Nb5Te4 (space group I4/m, No. 87), Pb_Nb center (12-fold site), substituted fraction x = 1/15 by DFT (r2SCAN) → lattice constant a 10.47 Å, lattice constant c 3.775 Å, mean distance from the doped site to its 12 nearest neighbours 3.010 Å, change in volume per atom 3.931 %
TiK2S3 (space group C2/c, No. 15) by DFT (r2SCAN) → lattice constant a 11.72 Å, lattice constant b 8.338 Å, lattice constant c 6.535 Å
Pd2Pt2Fe11Mn (space group Amm2, No. 38) by DFT (PBEsol) → lattice constant a 3.792 Å, lattice constant b 14.78 Å, lattice constant c 7.127 Å
ZrRhAs (space group Pnma) by DFT (r2SCAN) → lattice constant a 6.651 Å, lattice constant b 3.928 Å, lattice constant c 7.583 Å